Calculated properties

At the harmonic transition-state theory on r2SCAN+rVV10//rev-vdW-DF2 level, the reaction AlH3(N(CH3)3)* → AlH3* + N(CH3)3* on Mo(110) precovered with 10.7 F per nm² (surface cell area 1.12 nm²) (remark: the same calculation in rev-vdW-DF2 missed its lab check on clean surfaces' barriers; the layer has a lower arrangement that the search missed; the barrier may be too high, as the path starts above the reactants' lowest state; the layer rearranges into a higher form than its reference, and a lower one may exist; only an estimate, as no saddle converged; may be too fast, as any rise to the separated fragments isn't counted) shows a log10(reaction probability per collision from the gas) at 300 °C, site blocking by the layer ignored of 0.0.
At the GGA-PBEsol level, the step along [010] on the (100) surface of Rh (Fm-3m) (unreconstructed, one layer high, from the vicinal (501) surface with terraces 9.4 Å wide, for the Rh atom with 11 neighbours within 3.20 Å) shows a displacement u_⊥ from the bulk lattice site (normal to the vicinal plane, positive outwards) of 0.03 Å, an average bond length change relative to bulk of -0.8 % and a centre of gravity of the occupied d states referenced to the Fermi energy of -3.00 eV.
According to HSE06 on r2SCAN geometries, an O vacancy (charge +1; the missing O was bonded to 2 In and 1 Ga; nearest metals In at 1.9 Å, In at 2.0 Å, Ga at 2.6 Å, Ga at 2.7 Å and In at 3.5 Å) in InGaZnO4 in the amorphous phase (remark: not checked against measurements; a learned potential made the glass) has a standard deviation σ of the entire In, Ga and H hyperfine pattern in ESR of 346.4 mT, a square root of the second central moment of the full EPR spectrum due to In, Ga and H hyperfine interactions without the nucleus contributing most of 174.8 mT and an unpaired-spin participation ratio relative to the cell size (about 170 atoms) of 0.045.
According to RPBE on r2SCAN+rVV10 geometries, a single Bi atom on free-standing graphene with a one-ring six-atom hole (remark: the same calculation in r2SCAN+rVV10 missed its lab check; the top is a crossing of two electronic states) has a saddle-point energy for permeation relative to the free atom of -4.77 eV and a saddle-point energy for permeation through the sheet, relative to an adatom on the pristine sheet of -4.89 eV.